Within r²SCAN+U, Cu2 O4 Si1 (I41/amd) is found to have a crystallographic density D_x of 5.07 g cm⁻³ and a ΔE vs. competing phases of 52 meV per atom. Al7 B1 Be4 O16 (P1) was studied in DFT-r2SCAN, where its crystallographic density D_x equals 3.68 g cm⁻³, its ΔE vs. competing phases equals 35 meV per atom and its energy of cohesion equals 6.41 eV/atom. Within r²SCAN+rVV10, Ni3Ga2Sb4 (P21/m) is found to have a crystallographic density D_x of 7.96 g cm⁻³, a ΔE vs. competing phases of 40 meV per atom, an energy of cohesion of 3.79 eV/atom and a density of states at the Fermi energy of 0.35 per eV per atom. NiRh2O4 (Imma) was studied in r²SCAN+U, where its crystallographic density D_x equals 7.09 g cm⁻³ and its ΔE vs. competing phases equals 48 meV per atom. F7 Ga1 Ge1 (C2) (non-spin-polarized) was studied in r²SCAN+U+rVV10, where its crystallographic density D_x equals 4.64 g cm⁻³. S1 Sb1 Te1 (C2/m) was studied in optB86b-vdW, where its crystallographic density D_x equals 5.35 g cm⁻³ and its density of states at the Fermi energy equals 0.232 per eV per atom. Ni12Be5AlSi6 (nickel beryllium aluminum silicide) (P3) was studied in DFT-r2SCAN, where its crystallographic density D_x equals 6.37 g cm⁻³, its ΔE vs. competing phases equals 22 meV per atom, its energy of cohesion equals 4.94 eV/atom and its density of states at the Fermi energy equals 0.14 per eV per atom. Within r²SCAN+U+rVV10, Ga2CrO5 (gallium chromium oxide) (C2/m) is found to have a crystallographic density D_x of 5.64 g cm⁻³, a ΔE vs. competing phases of 22 meV per atom and a density of states at the Fermi energy of 0.05 per eV per atom. CaFe2O4 (monocalcium ferrite) (P1) was studied in DFT-r2SCAN, where its crystallographic density D_x equals 4.01 g cm⁻³, its ΔE vs. competing phases equals 82 meV per atom and its energy of cohesion equals 5.33 eV/atom. As measured, CaFe2O4 (Pnma) has a density of 4.68 g/cm³. Within DFT-r2SCAN, the Ce-Y-Fe compound CeY2Fe9 (R-3m) is found to have a crystallographic density D_x of 7.16 g cm⁻³, a ΔE vs. competing phases of 52 meV per atom, an energy of cohesion of 4.48 eV/atom and a density of states at the Fermi energy of 0.77 per eV per atom. Within r²SCAN+rVV10, B1 In1 Se5 Sn1 (P-1) is found to have a crystallographic density D_x of 5.00 g cm⁻³, a ΔE vs. competing phases of 54 meV per atom and an energy of cohesion of 3.62 eV/atom. YAl3S6 (yttrium aluminum sulfide) (R-3m) was studied in r²SCAN+rVV10, where its crystallographic density D_x equals 2.96 g cm⁻³, its ΔE vs. competing phases equals 257 meV per atom, its energy of cohesion equals 4.71 eV/atom and its density of states at the Fermi energy equals 0.25 per eV per atom. Ti3C (titanium carbide) (P-3m1) was studied in DFT-r2SCAN, where its crystallographic density D_x equals 4.46 g cm⁻³, its energy of cohesion equals 5.92 eV/atom and its density of states at the Fermi energy equals 0.546 per eV per atom. Within DFT-r2SCAN, SrPbHf2O6 (strontium lead hafnium oxide) (Pmn21) is found to have a crystallographic density D_x of 8.99 g cm⁻³, a ΔE vs. competing phases of 11 meV per atom and an energy of cohesion of 6.64 eV/atom. Within DFT-r2SCAN, ZnScO (P-3) is found to have a crystallographic density D_x of 5.06 g cm⁻³, a ΔE vs. competing phases of 128 meV per atom, an energy of cohesion of 4.95 eV/atom and a density of states at the Fermi energy of 0.29 per eV per atom. Li3ScNi2 (P4/mmm) was studied in DFT-r2SCAN, where its crystallographic density D_x equals 3.30 g cm⁻³, its ΔE vs. competing phases equals 156 meV per atom, its energy of cohesion equals 3.10 eV/atom and its density of states at the Fermi energy equals 0.46 per eV per atom. Sn2VO5 (tin vanadium oxide) (P21/c) was studied in r²SCAN+U+rVV10, where its crystallographic density D_x equals 6.25 g cm⁻³ and its ΔE vs. competing phases equals 21 meV per atom. C1 O1 Zn4 (P1) was studied in DFT-r2SCAN, where its crystallographic density D_x equals 5.89 g cm⁻³, its ΔE vs. competing phases equals 86 meV per atom, its energy of cohesion equals 3.18 eV/atom and its density of states at the Fermi energy equals 0.14 per eV per atom. Within DFT-r2SCAN, Mo3Co2BeC (Fd-3m) is found to have a crystallographic density D_x of 8.68 g cm⁻³, a ΔE vs. competing phases of 26 meV per atom, an energy of cohesion of 5.50 eV/atom and a density of states at the Fermi energy of 0.66 per eV per atom. Within r²SCAN+rVV10, the Mn-Bi compound MnBi2 (P-3m1) is found to have a crystallographic density D_x of 9.84 g cm⁻³, a ΔE vs. competing phases of 166 meV per atom, an energy of cohesion of 2.70 eV/atom and a density of states at the Fermi energy of 0.54 per eV per atom. the V-In-Sn compound V4InSn7 (Amm2) was studied in DFT-r2SCAN, where its crystallographic density D_x equals 7.36 g cm⁻³, its energy of cohesion equals 3.75 eV/atom and its density of states at the Fermi energy equals 0.234 per eV per atom. NbAl2C3 (niobium aluminum carbide) (P3) was studied in r²SCAN+rVV10, where its crystallographic density D_x equals 4.05 g cm⁻³, its ΔE vs. competing phases equals 240 meV per atom, its energy of cohesion equals 6.34 eV/atom and its density of states at the Fermi energy equals 0.23 per eV per atom. Within r²SCAN+rVV10, Sn3S5 (tin sulfide) (Pnma) is found to have a crystallographic density D_x of 4.33 g cm⁻³, a ΔE vs. competing phases of 32 meV per atom and an energy of cohesion of 3.71 eV/atom. Ba2CaY2C3 (barium calcium yttrium carbide) (P-1) was studied in DFT-r2SCAN, where its crystallographic density D_x equals 3.60 g cm⁻³, its ΔE vs. competing phases equals 73 meV per atom, its energy of cohesion equals 4.88 eV/atom and its density of states at the Fermi energy equals 0.46 per eV per atom.